Computed values

When a neutral magnesium monovacancy (next to 8 Mg) in D03 Mg3Y (space group No. 225) (simulation box of 32 atoms) is calculated with mBEEF, the near-Fermi-level density of states (DOS, window half-width ≈ 0.4 eV) is 0.472 states/eV per atom.

When a Ca3Ga2Ge2(010) slab (space group No. 71) (11.1 Å slab) is calculated with PBEsol, the near-Fermi-level density of states (DOS, window half-width ≈ 0.2 eV) is 0.434 states/eV per atom.

We ran r2SCAN on NbMoAs4 (space group P2/m) and found that its cell volume per atom is 17.6 Å³/atom.

When lutetium substituting for lanthanum (12-fold site) in Cu3La3Pd (space group No. 5) (site fraction 1/15) is calculated with r2SCAN, the lattice parameter a is 5.839 Å, the unit cell dimension b is 19.45 Å, the c-axis length is 3.887 Å, the avg. dopant–NN distance (12 neighbors) is 3.147 Å and the volume change per atom is -1.295 %.

We ran PBEsol on indium substituting for hafnium in HfO7V2 (space group No. 205) (site fraction 1/4) and found that its substitution energy is 8.13 eV.

We ran HISS on a CuNi2(001) slab (space group No. 141) (20.9 Å slab) and found that its near-Fermi-level density of states (DOS, window half-width ≈ 0.2 eV) is 0.186 states/eV per atom, its spin polarization around the Fermi energy is 21.28 % and its max. atomic spin moment ms is 0.956 μ_B.

When NbO4Sc (space group No. 12) is calculated with PBEsol, the enthalpy of formation is -3.14 eV per atom.

When the (10-10) surface of V4Au2CN (space group P-3m1) (5.0 Å film) is calculated with PBEsol+SOC, the workfunction is 3.85 eV.

When a BaGaPd2(11-20) slab (space group No. 166) (6.6 Å slab) is calculated with HSEsol+SOC, the calculated energy band gap is 0.00 eV.

We ran r2SCAN+D3(BJ)-ATM on a neutral Hf-on-V antisite in HfTiV8Si6 (space group C2) (32-atom cell, from the pure elements) (remark: doubtful: it includes the strain energy of another functional's geometry) and found that its formation enthalpy is 0.16 eV.

When a HfIrMoZr(110) slab (space group No. 216) (11.5 Å slab) is calculated with LDA, the workfunction is 4.51 eV.

We ran r2SCAN on a GeY(100) slab (space group No. 62) (15.8 Å slab) and found that its E_surf is 1.64 J/m².

When an AsLaNZn(11-20) slab (space group No. 160) (5.9 Å slab) is calculated with HSE06, the workfunction is 4.01 eV.

We ran SCAN+rVV10 on CoO6ReSr2 (space group No. 14) (remark: not the ground state; doubtful) and found that its max. atomic spin moment ms is 2.440 μ_B.

We ran r2SCAN on Sb substituting for Se (site 1 of 2) in Pb7S2Se3Te2 (space group P-1) (1 in 6) and found that its substitution energy is 1.98 eV.

We ran PBEsol on zirconium substituting for tantalum (13-fold site) in MnTa3 (space group No. 123) (site fraction 1/24) and found that its substitution energy is 0.42 eV.

We ran PBEsol on Al5PSb4 (space group No. 82) and found that its calculated lowest direct band-gap energy E_dir is 1.472 eV.

We ran PBEsol on MgP2Pt2Y (space group No. 194) and found that its near-Fermi-level density of states (DOS, window half-width ≈ 0.4 eV) is 0.359 states/eV per atom.

When AgCu2Sn3 (space group No. 167) is calculated with r2SCAN+SOC, the near-Fermi-level density of states (DOS, window half-width ≈ 0.4 eV) is 0.336 states/eV per atom and the ΔE_mix vs. P63/mmc SnCu and P63/mmc SnAg is 27.29 meV per atom.

We ran WC on a neutral germanium monovacancy (site 5 of 5) in Ge5Se2Te3 (space group No. 8) (simulation box of 30 atoms) and found that its calculated largest gap near EF is 0.453 eV and its calculated ε(lowest unoccupied) − ε(highest occupied) is 0.000 eV.

We ran HSE06 on a Ca4InPd(001) slab (space group No. 15) (11.2 Å slab) and found that its workfunction is 2.94 eV.

We ran HSE06 on a Pb3S2Se(100) slab (space group No. 11) (14.6 Å slab) and found that its electron affinity (EA) is 3.77 eV.

When tantalum substituting for yttrium in Ir2Mg3Y3Zn (space group No. 157) (site fraction 1/9) is calculated with BEEF-vdW, the near-Fermi-level density of states (DOS, window half-width ≈ 0.4 eV) is 0.685 states/eV per atom.

When an AlGa2Ru3(100) slab (space group No. 65) (4.2 Å slab) is calculated with AM05, the workfunction is 4.42 eV.

We ran TPSS on a neutral tellurium antisite on the cadmium site (next to 2 Se and 2 Te) in Cd2Hg2SeTe3 (space group No. 38) (simulation box of 32 atoms) and found that its calculated ε(lowest unoccupied) − ε(highest occupied) is 0.104 eV.

We ran HSE06 on oxygen substituting for fluorine in FLaS (space group No. 187) (site fraction 1/18) (remark: doubtful: the run may have ended in a false, metastable or unconverged electronic or spin state) and found that its calculated ε(lowest unoccupied) − ε(highest occupied) is 0.000 eV.

When an Al3In2RhY3(10-10) slab (space group No. 189) (18.5 Å slab) is calculated with r2SCAN+SOC, the E_surf is 1.24 J/m².

When a Ga3InN2Sb2(010) slab (space group No. 8) (7.6 Å slab) is calculated with MACE-MPA-0 (machine-learned potential), the E_surf is 0.32 J/m².

When Cd4S3Se (space group No. 38) is calculated with PBE0@PBE, the calculated energy band gap is 2.47 eV.

When arsenic substituting for tin in MoNb6Sn (space group No. 200) (site fraction 1/4) is calculated with PBEsol+DMFT, the largest persistent d-electron local moment in the paramagnet is 0.090 μ_B and the maximum instantaneous local moment of a d shell is 1.788 μ_B.

We ran PBEsol on AlCa3O (space group No. 221) and found that its enthalpy of formation is -1.32 eV per atom.

We ran PBEsol on Ca3Mg3Ni4O12 (space group No. 65) and found that its net spin moment is 0.15 μ_B/atom.